Relaxed structures from a DFT study of Mg on Ga's site at the Ga core of the 90° Shockley partial in GaSb (F-43m)

They can include metastable forms and reference structures, such as a clean host or a free molecule. Learned potentials proposed many of the starting structures, and made any amorphous part.

The defect in the dipole's cell (Ga287MgSb288, charge +1), relaxed in r2SCAN:
576
Lattice="21.2393 -21.3152 0.0118 23.7565 21.3152 -0.032 0 0 17.3492" pbc="T T T"
Sb 22.131 -18.206 0.023
Ga 24.603 -17.302 0.026
Sb 16.976 -14.642 0.015
Sb 24.49 -14.648 0.014
Ga 19.485 -13.753 0.017
Ga 26.952 -13.708 0.009
Sb 11.883 -11.105 0.024
Sb 19.447 -11.092 0.009
Sb 26.921 -11.068 0
Ga 21.954 -10.206 0.005
Sb 21.985 -7.547 0
Ga 24.491 -6.653 -0.003
Ga 31.921 -6.692 0.012
Ga 9.341 -6.608 0.023
Sb 24.608 -3.993 -0.008
Sb 31.969 -4.043 0.011
Sb 9.285 -3.927 0.03
Ga 4.167 -3.106 0.029
Sb 19.966 -0.462 -0.01
Ga 1.254 0.454 0.047
Sb 22.834 3.101 -0.015
Sb 38.352 3.06 0.007
Sb 8.264 3.155 0.001
Ga 25.362 4.013 -0.011
Ga 40.849 4.015 -0.005
Sb 33.094 6.6 0.023
Sb 18.034 6.655 -0.012
Sb 25.493 6.671 -0.007
Ga 20.522 7.546 -0.013
Ga 35.626 7.515 -0.003
Ga 28.018 7.553 0
Sb 20.566 10.198 -0.005
Sb 28.069 10.22 -0.002
Ga 15.615 11.054 0.019
Ga 23.054 11.101 -0.011
Ga 30.591 11.107 0.015
Sb 23.028 13.76 -0.011
Sb 30.583 13.784 0.001
Ga 18.061 14.576 -0.018
Ga 25.522 14.654 -0.01
Sb 25.425 17.312 -0.013
Ga 20.411 18.182 -0.014
Sb 3.809 -0.448 0.127
Ga 8.76 0.522 0.128
Ga 33.068 3.908 0.068
Sb 15.589 13.689 0.064
Ga 34.471 -3.258 0.186
Sb 34.991 -0.679 0.695
Sb 37.63 -0.657 1.919
Ga 11.884 0.732 1.971
Sb 30.626 -11.076 2.145
Ga 13.176 -6.594 2.115
Sb 13.251 -3.91 2.054
Sb 31.102 -0.494 2.115
Sb 16.138 -0.416 2.097
Sb 23.709 -0.445 2.134
Ga 18.694 0.428 2.126
Ga 26.263 0.463 2.083
Ga 42.526 0.471 2.143
Sb 19.089 3.079 2.136
Sb 26.622 3.107 2.142
Sb 11.79 3.334 2.11
Ga 21.599 3.987 2.146
Ga 14.32 4.119 2.117
Ga 9.409 7.617 2.106
Sb 18.394 -18.195 2.183
Ga 20.883 -17.294 2.189
Sb 20.755 -14.644 2.18
Sb 28.188 -14.602 2.164
Ga 15.658 -13.803 2.183
Ga 23.245 -13.753 2.179
Sb 15.653 -11.115 2.175
Sb 23.203 -11.099 2.17
Ga 33.128 -10.273 2.156
Ga 10.621 -10.182 2.198
Ga 18.178 -10.216 2.179
Ga 25.69 -10.198 2.171
Sb 33.117 -7.65 2.16
Sb 10.637 -7.485 2.192
Sb 18.215 -7.544 2.178
Sb 25.716 -7.547 2.163
Ga 20.741 -6.661 2.17
Ga 28.209 -6.665 2.157
Sb 5.483 -3.961 2.203
Sb 20.86 -3.998 2.168
Sb 28.303 -4.011 2.155
Ga 38.01 -3.271 2.167
Ga 30.798 -3.151 2.182
Ga 15.856 -3.054 2.154
Ga 23.386 -3.095 2.156
Ga 7.999 -3.021 2.231
Sb 4.605 3.105 2.183
Ga 36.934 3.855 2.168
Ga 29.196 3.967 2.154
Ga 7.029 4.08 2.159
Sb 21.742 6.646 2.154
Sb 29.287 6.64 2.159
Sb 36.884 6.563 2.158
Sb 14.327 6.742 2.166
Ga 16.831 7.546 2.161
Ga 31.834 7.497 2.205
Ga 24.245 7.557 2.158
Sb 16.848 10.183 2.182
Sb 24.301 10.219 2.161
Sb 31.865 10.192 2.181
Ga 19.326 11.08 2.164
Ga 26.808 11.116 2.163
Sb 19.293 13.728 2.166
Sb 26.798 13.781 2.161
Ga 21.768 14.632 2.159
Ga 29.31 14.685 2.171
Sb 21.662 17.285 2.151
Ga 24.131 18.191 2.151
Sb 23.792 20.85 2.165
Ga 35.593 -6.811 2.273
Ga 5.143 0.471 2.258
Sb 34.285 3.01 2.29
Sb 35.566 -4.182 2.374
Sb 7.778 -0.343 2.441
Ga 33.548 0.445 2.608
Sb 12.644 -0.476 4.166
Sb 41.24 -0.466 4.249
Ga 29.866 0.45 4.233
Ga 38.663 0.45 4.203
Sb 16.972 -14.657 4.346
Sb 24.483 -14.655 4.349
Ga 19.484 -13.767 4.346
Ga 26.954 -13.755 4.349
Sb 19.45 -11.108 4.339
Sb 26.906 -11.112 4.337
Ga 14.397 -10.181 4.338
Ga 21.956 -10.218 4.338
Ga 29.385 -10.238 4.322
Sb 21.992 -7.559 4.33
Sb 29.382 -7.608 4.325
Sb 14.418 -7.49 4.319
Ga 31.884 -6.842 4.329
Ga 24.492 -6.656 4.329
Ga 16.963 -6.629 4.347
Sb 31.884 -4.227 4.325
Sb 24.608 -4 4.318
Ga 12.029 -3.093 4.263
Ga 19.612 -3.088 4.33
Ga 27.111 -3.103 4.318
Sb 27.377 -0.45 4.288
Sb 19.888 -0.434 4.337
Ga 1.275 0.459 4.328
Ga 22.464 0.451 4.311
Sb 15.418 3.108 4.291
Sb 22.834 3.099 4.309
Sb 38.322 3.093 4.321
Ga 17.916 3.984 4.314
Ga 25.368 4.001 4.308
Ga 40.846 4 4.311
Ga 10.607 4.207 4.338
Sb 18.025 6.638 4.331
Sb 25.499 6.665 4.318
Sb 10.634 6.812 4.287
Ga 20.516 7.531 4.323
Ga 35.627 7.496 4.339
Ga 13.126 7.618 4.335
Ga 28.025 7.554 4.322
Sb 13.12 10.238 4.336
Sb 20.559 10.183 4.327
Sb 28.08 10.227 4.326
Ga 23.046 11.092 4.329
Ga 30.604 11.127 4.34
Sb 23.018 13.749 4.328
Sb 30.614 13.815 4.335
Ga 18.06 14.597 4.343
Ga 25.509 14.642 4.326
Sb 25.4 17.298 4.321
Ga 20.419 18.198 4.314
Sb 22.135 -18.207 4.355
Ga 24.606 -17.302 4.365
Sb 11.882 -11.12 4.36
Ga 9.38 -6.54 4.37
Sb 39.225 -4.071 4.36
Sb 17.051 -3.96 4.353
Sb 9.382 -3.831 4.383
Ga 4.131 -3.116 4.357
Sb 3.796 -0.454 4.355
Ga 15.176 0.443 4.361
Sb 30.426 3.065 4.351
Sb 8.182 3.242 4.367
Sb 33.087 6.588 4.406
Ga 15.624 11.037 4.36
Sb 15.609 13.663 4.403
Ga 34.294 -3.285 4.539
Ga 33.051 3.894 4.465
Ga 8.804 0.688 4.762
Sb 33.803 -0.692 5.064
Ga 11.031 0.68 5.87
Sb 31.149 -0.664 6.253
Sb 37.677 -0.504 6.436
Ga 42.509 0.454 6.422
Sb 11.814 3.174 6.413
Sb 18.365 -18.21 6.517
Ga 20.862 -17.314 6.522
Sb 20.743 -14.66 6.518
Sb 28.178 -14.6 6.537
Ga 15.707 -13.755 6.516
Ga 23.235 -13.768 6.519
Sb 15.679 -11.086 6.501
Sb 23.192 -11.113 6.51
Sb 30.623 -11.069 6.498
Ga 10.621 -10.188 6.529
Ga 18.201 -10.211 6.506
Ga 25.678 -10.215 6.503
Ga 33.118 -10.24 6.519
Sb 18.238 -7.55 6.494
Sb 25.7 -7.567 6.499
Sb 33.112 -7.616 6.526
Sb 10.633 -7.493 6.535
Ga 20.757 -6.66 6.494
Ga 28.19 -6.7 6.495
Ga 13.171 -6.588 6.51
Sb 28.254 -4.059 6.494
Sb 5.426 -4.013 6.522
Sb 20.878 -4.001 6.48
Sb 13.22 -3.898 6.512
Ga 30.744 -3.264 6.472
Ga 37.971 -3.169 6.509
Ga 7.915 -3.061 6.536
Ga 23.402 -3.097 6.486
Ga 15.814 -3.026 6.538
Sb 23.713 -0.447 6.467
Ga 18.664 0.445 6.548
Ga 26.23 0.479 6.467
Sb 4.582 3.114 6.532
Sb 19.111 3.087 6.489
Sb 26.598 3.121 6.487
Ga 14.299 4.035 6.475
Ga 21.623 3.986 6.482
Ga 29.153 4.003 6.487
Ga 37.042 3.982 6.529
Sb 21.747 6.647 6.491
Sb 36.951 6.649 6.505
Sb 14.326 6.676 6.481
Sb 29.27 6.665 6.5
Ga 16.818 7.532 6.503
Ga 24.251 7.545 6.489
Ga 31.81 7.535 6.541
Ga 9.404 7.619 6.476
Sb 16.845 10.172 6.527
Sb 24.297 10.204 6.495
Sb 31.855 10.215 6.518
Ga 19.329 11.061 6.497
Ga 26.802 11.091 6.496
Sb 19.305 13.706 6.497
Sb 26.775 13.753 6.495
Ga 21.77 14.643 6.494
Ga 29.28 14.642 6.499
Sb 21.666 17.302 6.489
Ga 24.139 18.205 6.49
Sb 23.823 20.868 6.467
Ga 35.601 -6.798 6.576
Sb 35.573 -4.168 6.646
Sb 7.327 -0.443 6.644
Ga 4.853 0.454 6.583
Sb 34.518 3.06 6.635
Ga 7.016 4.081 6.558
Sb 16.057 -0.361 6.708
Ga 35.245 0.49 6.943
Sb 11.033 -0.429 8.307
Ga 30.124 0.454 8.532
Sb 17.111 -4.003 8.648
Ga 11.713 -3.029 8.576
Sb 20.014 -0.466 8.634
Sb 41.409 -0.466 8.635
Sb 27.535 -0.449 8.571
Ga 38.919 0.434 8.556
Ga 22.523 0.457 8.63
Sb 30.461 3.094 8.629
Ga 10.675 4.111 8.595
Sb 10.641 6.735 8.621
Ga 13.128 7.571 8.648
Sb 22.114 -18.211 8.699
Ga 24.583 -17.305 8.703
Sb 16.978 -14.647 8.69
Sb 24.482 -14.65 8.692
Ga 19.489 -13.764 8.689
Ga 26.943 -13.709 8.69
Sb 11.882 -11.109 8.7
Sb 19.452 -11.105 8.678
Sb 26.917 -11.068 8.678
Ga 14.408 -10.212 8.675
Ga 21.957 -10.21 8.677
Ga 29.401 -10.181 8.662
Sb 21.991 -7.551 8.668
Sb 14.452 -7.535 8.651
Sb 29.424 -7.541 8.669
Ga 16.99 -6.664 8.663
Ga 24.494 -6.652 8.667
Ga 31.919 -6.687 8.684
Ga 9.303 -6.638 8.701
Sb 39.218 -4.098 8.654
Sb 9.214 -3.971 8.709
Sb 24.613 -3.992 8.658
Sb 31.969 -4.038 8.684
Ga 4.148 -3.11 8.705
Ga 19.66 -3.114 8.655
Ga 27.12 -3.09 8.657
Ga 1.233 0.448 8.724
Sb 8.265 3.112 8.679
Sb 22.845 3.104 8.655
Sb 38.354 3.058 8.683
Sb 15.514 3.242 8.669
Ga 33.066 3.906 8.741
Ga 25.369 4.011 8.659
Ga 40.852 4.01 8.671
Ga 17.995 4.058 8.66
Sb 33.092 6.599 8.698
Sb 18.064 6.69 8.671
Sb 25.492 6.668 8.665
Ga 28.015 7.545 8.673
Ga 35.625 7.512 8.672
Ga 20.549 7.566 8.663
Sb 13.125 10.196 8.654
Sb 20.575 10.212 8.671
Sb 28.059 10.208 8.673
Ga 15.612 11.053 8.695
Ga 23.061 11.108 8.664
Ga 30.577 11.088 8.69
Sb 15.589 13.689 8.738
Sb 23.026 13.763 8.665
Sb 30.555 13.757 8.677
Ga 18.062 14.577 8.657
Ga 25.518 14.652 8.666
Sb 25.412 17.309 8.663
Ga 20.415 18.183 8.661
Sb 3.773 -0.455 8.798
Ga 8.566 0.433 8.797
Ga 34.473 -3.256 8.86
Ga 14.929 0.683 8.962
Sb 34.993 -0.678 9.371
Ga 12.667 0.678 10.034
Sb 37.634 -0.656 10.594
Sb 13.241 -3.869 10.691
Sb 11.883 3.17 10.716
Sb 28.184 -14.616 10.836
Sb 23.201 -11.099 10.847
Sb 30.622 -11.077 10.819
Ga 33.121 -10.265 10.824
Ga 18.183 -10.233 10.846
Ga 25.686 -10.194 10.847
Sb 18.228 -7.566 10.837
Sb 33.114 -7.644 10.832
Sb 25.714 -7.543 10.839
Ga 20.749 -6.669 10.838
Ga 28.205 -6.657 10.834
Ga 13.18 -6.561 10.777
Sb 20.878 -4.006 10.832
Sb 28.299 -4.003 10.831
Ga 38.011 -3.271 10.842
Ga 15.874 -3.058 10.793
Ga 23.4 -3.095 10.825
Sb 31.094 -0.491 10.788
Sb 16.431 -0.441 10.806
Sb 23.737 -0.446 10.794
Ga 18.918 0.447 10.833
Ga 26.28 0.465 10.75
Ga 42.535 0.47 10.831
Sb 19.147 3.102 10.829
Sb 26.625 3.111 10.818
Ga 36.933 3.853 10.844
Ga 21.642 4.003 10.83
Ga 29.197 3.969 10.83
Ga 7.02 4.06 10.805
Ga 14.296 4.159 10.808
Sb 29.289 6.642 10.834
Sb 36.883 6.56 10.834
Sb 21.76 6.658 10.832
Sb 14.354 6.768 10.835
Ga 9.403 7.615 10.774
Ga 16.85 7.569 10.841
Ga 24.258 7.563 10.835
Sb 24.304 10.222 10.837
Ga 19.335 11.092 10.841
Ga 26.808 11.113 10.839
Sb 19.298 13.738 10.842
Sb 26.79 13.776 10.838
Ga 21.772 14.638 10.836
Ga 29.298 14.674 10.848
Sb 21.664 17.291 10.83
Ga 24.134 18.195 10.833
Sb 18.391 -18.198 10.863
Ga 20.879 -17.297 10.87
Sb 20.754 -14.646 10.86
Ga 15.658 -13.808 10.859
Ga 23.242 -13.754 10.857
Sb 15.656 -11.121 10.85
Ga 10.624 -10.174 10.872
Sb 10.641 -7.476 10.86
Ga 35.592 -6.809 10.947
Sb 5.459 -3.976 10.88
Ga 30.796 -3.148 10.856
Ga 7.965 -3.037 10.921
Sb 4.59 3.1 10.857
Ga 31.836 7.5 10.88
Sb 16.858 10.2 10.857
Sb 31.867 10.195 10.856
Sb 23.805 20.854 10.863
Sb 35.565 -4.18 11.049
Ga 5.073 0.46 10.952
Sb 34.283 3.009 10.965
Sb 7.656 -0.375 11.123
Ga 33.543 0.445 11.28
Sb 12.726 -0.386 12.544
Ga 12.092 -2.977 12.913
Sb 41.239 -0.465 12.929
Ga 29.862 0.452 12.912
Ga 38.662 0.451 12.879
Sb 15.44 3.095 12.94
Ga 10.661 4.148 12.89
Sb 10.65 6.769 12.922
Sb 22.135 -18.207 13.038
Ga 24.606 -17.303 13.038
Sb 16.972 -14.657 13.023
Sb 24.483 -14.654 13.027
Ga 19.482 -13.766 13.024
Ga 26.955 -13.756 13.016
Sb 11.883 -11.116 13.032
Sb 19.449 -11.106 13.017
Sb 26.906 -11.112 13.01
Ga 14.396 -10.173 13.006
Ga 21.955 -10.216 13.014
Ga 29.384 -10.236 12.993
Sb 21.99 -7.557 13.007
Sb 29.38 -7.606 13
Sb 14.422 -7.481 12.978
Ga 31.882 -6.841 13.004
Ga 16.976 -6.651 12.996
Ga 24.49 -6.652 13.005
Ga 9.397 -6.513 13.037
Sb 31.881 -4.226 13
Sb 39.225 -4.069 13.037
Sb 17.083 -3.993 12.981
Sb 24.606 -3.996 12.998
Sb 9.431 -3.8 13.038
Ga 4.136 -3.117 13.043
Ga 19.641 -3.101 12.996
Ga 27.109 -3.098 12.997
Sb 20.024 -0.456 13.037
Sb 27.371 -0.445 12.971
Ga 15.234 0.408 12.962
Ga 1.287 0.46 13.04
Ga 22.557 0.453 12.999
Sb 22.856 3.106 12.999
Sb 30.425 3.066 13.028
Sb 38.32 3.093 12.998
Sb 8.207 3.235 13.008
Ga 17.922 3.986 12.99
Ga 25.382 4.009 12.991
Ga 40.845 4 12.99
Sb 18.036 6.641 13.004
Sb 25.509 6.672 12.998
Ga 20.525 7.535 12.999
Ga 35.627 7.499 13.013
Ga 13.122 7.636 12.984
Ga 28.033 7.561 12.999
Sb 20.564 10.187 13.003
Sb 28.087 10.235 13.002
Sb 13.116 10.251 13.002
Ga 15.623 11.042 13.033
Ga 23.05 11.096 13.006
Ga 30.612 11.139 13.014
Sb 23.021 13.752 13.005
Sb 30.628 13.829 13.007
Ga 18.061 14.6 13.019
Ga 25.512 14.644 13.006
Sb 25.404 17.301 13.003
Ga 20.419 18.2 12.993
Sb 3.813 -0.453 13.088
Ga 33.05 3.895 13.141
Sb 33.087 6.591 13.082
Sb 15.609 13.666 13.077
Ga 34.292 -3.284 13.214
Ga 8.78 0.667 13.372
Sb 33.798 -0.692 13.738
Ga 11.112 0.775 14.268
Sb 31.145 -0.665 14.93
Sb 11.836 3.225 15.043
Ga 30.742 -3.266 15.149
Sb 37.67 -0.505 15.109
Ga 42.504 0.456 15.105
Ga 14.328 4.078 15.109
Sb 14.327 6.709 15.127
Ga 9.424 7.601 15.112
Sb 18.367 -18.207 15.195
Ga 20.864 -17.309 15.202
Sb 20.742 -14.654 15.197
Sb 28.19 -14.595 15.201
Ga 23.235 -13.765 15.195
Ga 15.705 -13.749 15.19
Sb 15.677 -11.079 15.173
Sb 23.19 -11.11 15.187
Sb 30.63 -11.082 15.159
Ga 10.626 -10.177 15.202
Ga 18.198 -10.202 15.183
Ga 25.678 -10.213 15.177
Ga 33.12 -10.24 15.191
Sb 25.697 -7.565 15.175
Sb 33.112 -7.616 15.201
Sb 10.649 -7.478 15.199
Sb 18.231 -7.541 15.171
Ga 20.754 -6.66 15.173
Ga 28.189 -6.7 15.171
Ga 13.184 -6.564 15.167
Sb 28.251 -4.058 15.172
Sb 5.46 -3.997 15.199
Sb 20.876 -4.002 15.166
Sb 13.258 -3.873 15.154
Ga 37.968 -3.169 15.184
Ga 7.97 -3.072 15.199
Ga 15.871 -3.061 15.155
Ga 23.4 -3.097 15.169
Sb 16.186 -0.433 15.224
Sb 23.729 -0.448 15.181
Ga 18.733 0.432 15.184
Ga 26.241 0.482 15.164
Sb 4.605 3.117 15.202
Sb 19.102 3.083 15.167
Sb 26.604 3.124 15.172
Ga 21.614 3.988 15.164
Ga 29.157 4.007 15.168
Ga 37.04 3.985 15.204
Ga 7.037 4.089 15.191
Sb 21.749 6.648 15.169
Sb 29.274 6.67 15.178
Sb 36.951 6.652 15.18
Ga 16.822 7.542 15.17
Ga 24.253 7.549 15.167
Ga 31.813 7.542 15.217
Sb 16.848 10.18 15.199
Sb 24.302 10.209 15.171
Sb 31.861 10.224 15.192
Ga 19.332 11.065 15.171
Ga 26.81 11.1 15.172
Sb 19.307 13.709 15.172
Sb 26.79 13.763 15.171
Ga 21.771 14.645 15.171
Ga 29.299 14.656 15.173
Sb 21.668 17.302 15.166
Ga 24.14 18.205 15.17
Sb 23.816 20.867 15.158
Ga 35.6 -6.798 15.251
Sb 35.571 -4.168 15.32
Ga 4.946 0.467 15.295
Sb 34.518 3.061 15.31
Sb 7.468 -0.438 15.368
Ga 35.24 0.49 15.617
Sb 11.521 -0.339 16.927
Ga 38.909 0.435 17.229
Ga 30.128 0.453 17.214
Ga 10.663 4.147 17.218
Ga 14.407 -10.202 17.347
Ga 29.41 -10.193 17.328
Sb 29.428 -7.551 17.34
Sb 14.449 -7.524 17.32
Ga 16.987 -6.648 17.345
Sb 39.215 -4.1 17.328
Sb 17.094 -3.989 17.336
Ga 19.643 -3.111 17.336
Ga 27.117 -3.092 17.337
Ga 11.82 -3.015 17.278
Sb 27.54 -0.452 17.262
Sb 41.394 -0.469 17.307
Mg 14.572 0.507 17.276
Ga 22.487 0.455 17.328
Sb 30.464 3.094 17.307
Sb 15.416 3.16 17.301
Ga 17.9 4.011 17.324
Sb 10.65 6.764 17.286
Ga 13.143 7.574 17.313
Sb 13.129 10.198 17.329
